Simulation summary

Crystal & Symmetry & Case & Theory & Remark & Fault energy per unit area [mJ/m²] \\
\hline
SiC & P63mc & single Shockley stacking fault (1,3) on (0001), 4H polytype, Zhdanov numbers counted towards the Si face & LDA on r2SCAN geometries & - & 18.1 \\
cubic Pd & Fm-3m, cubic & (111) coherent twin boundary, ε_zz = −3% (z ∥ plane normal), enthalpy at the corresponding fixed σ_zz & PBEsol on r2SCAN geometries & not checked against measurements & 99.4 \\
cubic BN & F-43m, cubic & (111) coherent twin boundary, rotational twin, in-plane biaxial tension, ε = +2% & LDA on r2SCAN geometries & not checked against measurements & 112 \\
cubic FeAl & Pm-3m, cubic & APB on (112), displacement vector 1/2[11-1] & RPBE on r2SCAN geometries & the same calculation in r2SCAN missed its lab check & 490 \\